First-principles data

alpha-cadmium diphosphide, substitutional gold impurity at the cadmium site, 1 of 8 replaced | PET-OMAD-S (machine-learned potential) | substitutional energy 0.19 eV
Cd4Hg3SeTe6 in P1, triclinic, substitutional antimony impurity at the tellurium site (site 3 of 6), 1 of 12 replaced | LDA (remark: doubtful: it includes the strain energy of another functional's geometry) | substitutional energy 1.26 eV
HfWSi in Pnma, orthorhombic, substitutional aluminum impurity at the silicon site, 1 of 8 replaced | PET-OMAD-S (machine-learned potential) | substitutional energy 1.42 eV
AgBC4N4 (silver tetracyanoborate) in P-43m, cubic, substitutional gallium impurity at the nitrogen site, 1 of 16 replaced | r2SCAN | substitutional energy 3.76 eV
W2B (ditungsten boride) in I4/mcm, tetragonal, substitutional yttrium impurity at the tungsten site, 1 of 16 replaced | r2SCAN | substitutional energy 2.01 eV
TiSn3S6Se2 in C2, monoclinic, substitutional antimony impurity at the selenium site, 1 of 4 replaced | HSE06 | substitutional energy 1.76 eV
La2Pd3TiSn4 in C222, orthorhombic, substitutional lead impurity at the tin site (site 2 of 3), 1 of 12 replaced | r2SCAN+SOC (remark: doubtful: it includes the strain energy of another functional's geometry) | substitutional energy 0.62 eV
Hf3TiS8 in P2, Sn substituting for Hf (site 2 of 3), 1 in 6 | r2SCAN | substitutional energy 4.24 eV
Te4O9 in R-3, rhombohedral, substitutional aluminum impurity at the tellurium site (6-fold site), 1 of 8 replaced | rev-vdW-DF2 | substitutional energy -1.55 eV
Ba2Pd4ZnAs3 in P-4m2, tetragonal, substitutional gold impurity at the palladium site (site 2 of 3), 1 of 16 replaced | r2SCAN+SOC (remark: doubtful: it includes the strain energy of another functional's geometry) | substitutional energy 0.41 eV
La2Ir3PdAl4 in P-4m2, tetragonal, substitutional platinum impurity at the palladium site, 1 of 4 replaced | PBEsol | substitutional energy -0.51 eV
Rh2Ni2AsP in P4mm, tetragonal, substitutional platinum impurity at the rhodium site (next to 1 P), 1 of 8 replaced | HSE06 | substitutional energy 1.02 eV
MnCo3PtNi3 in Pmm2, orthorhombic, substitutional iron impurity at the platinum site, 1 of 4 replaced | PET-OMat-S (machine-learned potential) | substitutional energy 0.04 eV
Ca6MgGa in C2/m, monoclinic, substitutional aluminum impurity at the gallium site, 1 of 4 replaced | PBEsol | substitutional energy 0.45 eV
Mn3GaC in R-3m, rhombohedral, substitutional silicon impurity at the gallium site, 1 of 7 replaced | PET-OMat-S (machine-learned potential) | substitutional energy -0.11 eV
Hg6SSe2Te3 in P1, triclinic, substitutional iodine impurity at the tellurium site (site 1 of 3), 1 of 9 replaced | r2SCAN | substitutional energy -0.13 eV
LaRuSi2 in P2_1/m, monoclinic, substitutional platinum impurity at the ruthenium site, 1 of 8 replaced | HSE06 | substitutional energy -0.61 eV
LaRh3 in C2/m, monoclinic, substitutional iridium impurity at the rhodium site (site 3 of 3), 1 of 27 replaced | rev-vdW-DF2 (remark: doubtful: it includes the strain energy of another functional's geometry) | substitutional energy -0.05 eV
Au2Zn2Al in P2/c, monoclinic, substitutional silicon impurity at the aluminum site, 1 of 6 replaced | PBEsol | substitutional energy 0.91 eV
Fe5Al8 in I-43m, cubic, substitutional titanium impurity at the iron site (12-fold site), 1 of 10 replaced | r2SCAN | substitutional energy 0.03 eV
HfZr5N6 in P-6m2, hexagonal, substitutional lead impurity at the zirconium site (site 1 of 3), 1 of 20 replaced | HSE06 | substitutional energy 7.52 eV
Sn2Si3C2Ge3 in C2, monoclinic, substitutional aluminum impurity at the tin site, 1 of 6 replaced | LDA | substitutional energy -0.41 eV
Cu3VS3Se in R3m, rhombohedral, substitutional bromine impurity at the sulfur site, 1 of 12 replaced | PET-OMat-S (machine-learned potential) | substitutional energy 0.58 eV
HgGa4Sb4Te in R3m, rhombohedral, substitutional arsenic impurity at the antimony site (site 3 of 4), 1 of 16 replaced | r2SCAN+D3(BJ)-ATM+SOC (remark: doubtful: it includes the strain energy of another functional's geometry) | substitutional energy -0.20 eV
PtPdTe2Se2 in Pc, monoclinic, substitutional bromine impurity at the tellurium site (next to 1 Pd, 2 Pt and 1 Se), 1 of 8 replaced | rev-vdW-DF2 (remark: doubtful: it includes the strain energy of another functional's geometry) | substitutional energy -0.01 eV
Mg3ZrIr4 in P4/mmm, tetragonal, substitutional platinum impurity at the iridium site, 1 of 16 replaced | r2SCAN | substitutional energy -0.95 eV
GaAl2Sb3 in P2, monoclinic, substitutional zinc impurity at the gallium site, 1 of 4 replaced | N12 (remark: doubtful: it includes the strain energy of another functional's geometry) | substitutional energy 0.62 eV
Mg3RuZn8 in P3m1, trigonal, substitutional tin impurity at the magnesium site (next to 1 Mg, 3 Ru and 12 Zn), 1 of 9 replaced | r2SCAN | substitutional energy 1.23 eV
Sr3Ga2As4 in C2/c, monoclinic, substitutional lanthanum impurity at the strontium site (6-fold site), 1 of 12 replaced | rMS-RPBEl (remark: doubtful: it includes the strain energy of another functional's geometry) | substitutional energy 0.22 eV
Sc4As3Se in Pm-3m, cubic, substitutional chlorine impurity at the selenium site, 1 of 4 replaced | PET-OMat-S (machine-learned potential) | substitutional energy 0.51 eV
orthorhombic LaTiO3 in Pnma, Se substituting for O (4-fold site), 1 in 24 | PBEsol | substitutional energy 5.38 eV
Ti2NbAl9 in I4/mmm, Hf substituting for Ti, 1 in 8 | AM05 (remark: doubtful: it includes the strain energy of another functional's geometry) | substitutional energy 0.11 eV